Computed values

the Ca-Ir-Zn compound CaIrZn (C2/m, #12) was studied in r2SCAN, where its Zn quadrupolar coupling constant CQ (absolute value) equals 20.4 MHz and its highest Zn NQR frequency equals 6.00 MHz. Measurements on VO(OH)2 (C2/c) find a refractive index of 1.9 (duttonite, at 589 nm, mineral optical data). Within r2SCAN+U+rVV10 shifted to the HSE06 gap, VO(OH)2 (C2/c) is found to have a RI (long-wavelength limit) of 1.96, an ε∞ of 3.85, a real refractive index (589 nm) of 2.01, a birefringence Δn at long wavelengths of 0.388, a birefringence (λ = 589 nm) of 0.420 and a V-number of 30. YRuAsO (P4/nmm, #129) was studied in r2SCAN, where its Im ε_inter at ħω = 3 eV equals 11 and its Im ε_inter at ħω = 5 eV equals 5.7. copper titanium antimonide (Cu2TiSb) (P4/mmm, #123) was studied in r2SCAN, where its average Cu Bader charge equals -0.33 e, its average Ti Bader charge equals 1.27 e and its average Sb Bader charge equals -0.61 e.